Simulation summary

Crystal; System; Functional; Remark; Result
amorphous TiO2 network; reaction Ti-O + NH3 → Ti-NH2 + H-O of one molecule with one Ti-O bond, at one 1.79 Å bond picked for a low product, with the attacked Ti bonded to 5 O, and the leaving O to 2 Ti at an angle of 138° to the bond; r²SCAN on r²SCAN+rVV10 geometries; "the same calculation in r2SCAN+rVV10 missed its lab check on reaction energies; a learned potential made the glass; other bonds change too; the search is unsure in glasses with a metal; the attacked bond doesn't fully break"; ΔE_rxn (vs. free molecule + empty glass, negative = favourable) -0.02 eV
elementary step Mo(cyclo[CCHCHCHCH])(ads) → Mo(ads) + cyclo[CCHCHCHCH](ads) on the Mo(110) surface; -; optB88-vdW//rev-vdW-DF2; this method puts whole depositions too far uphill; reaction energy E_rxn, non-interacting separate adsorbates -0.08 eV
the reaction CH3CHCH* → CH2CHCH* + H* on N/Ti-terminated TiN(100); -; optB88-vdW//rev-vdW-DF2; not checked against measurements; reaction energy E_rxn, non-interacting separate adsorbates 0.97 eV
surface reaction Al(N(CH3)2)Br2(ads) → AlBr2(ads) + N(CH3)2(ads) on the Al termination of Al3Ti(110); -; r²SCAN+rVV10//rev-vdW-DF2; this method puts whole depositions too far uphill; reaction energy E_rxn, non-interacting separate adsorbates 0.28 eV
reaction Ru(cymene)(tmm)* → Ru(CH2C(CH)CH2)(cymene)* + H* on Ru(0001); cymene: p-cymene, tmm: trimethylenemethane; r²SCAN+rVV10//rev-vdW-DF2; this method puts whole depositions too far uphill; reaction energy E_rxn, non-interacting separate adsorbates -3.00 eV
H-precovered GaN(0001); reaction InCH3(g) + H* → InH(CH3)* (insertion in a surface bond) at a surface Ga atom, H on three top atoms in four, 1.05 nm² cell; rev-vdW-DF2//r²SCAN+rVV10; "not checked against measurements; other bonds change too"; reaction energy ΔE, separated reactants → product -1.81 eV
Si(100)-(2×1), with one Cl on each dimer atom; "etch step (*Ge)SiCl3 + Cl2(g) → *GeCl + SiCl4(g) (Cl2 breaking the last Si-Ge back bond; once the site has reacted with 2 Cl2; Ge in place of three of the site's Si neighbours), 1.18 nm² cell"; rev-vdW-DF2//r²SCAN+rVV10; "not checked against measurements; includes the strain of a crowded layer"; reaction energy from the separated reactants to the separated products -3.66 eV
amorphous SiO2 with 4.1 F per nm²; etch step (*O)2SiF2 + CF4(g) → (*O)SiF3 + *OCF3 (CF4 breaking the Si-O back bond), at the Si that starts bonded to F at 1.56, F at 1.58, O at 1.60 and O at 1.61 Å, whose 1.61 Å bond breaks, 1.45 nm² cell; HSE06-D3(BJ)//r²SCAN+rVV10; "not checked against measurements; an adsorbed atom ends beneath the surface; one patch of a glass that a learned potential made; one site of one small amorphous model; the surface is metastable, as it has a lower form"; reaction energy ΔE at the best site identified (product minus isolated reactants) 0.18 eV